ordered Hf0.5Zr0.5O2 in Pc, #7, lanthanum–tungsten complex (La_Zr–W_Hf), polar orthorhombic phase, Hf and Zr in alternate (001) planes, charge -2, spin 3/2, about C1 symmetry, nucleus: Zr with 7 O at 2.05 to 2.22 Å, 3.48 Å from the atom with the most spin; HSE06 hybrid DFT (remark: hardly checked against measurements for such a metal; the isotropic part lacks core polarization); axial ⁹¹Zr hyperfine coupling b (A∥ = a + 2b) -0.33 MHz
baddeleyite (ZrO2), aluminum–gallium complex (Al_Zr–Ga_Zr), charge -1, spin 1/2, about C1 symmetry, nucleus: Zr with 7 O at 2.03 to 2.29 Å, 2.23 Å from the atom with the most spin; r²SCAN on HSE06 geometries (remark: this charge is never the stable one; the isotropic part lacks core polarization; in a test radical the isotropic part was over 25% off the all-electron value); axial ⁹¹Zr hyperfine coupling b (A∥ = a + 2b) -0.61 MHz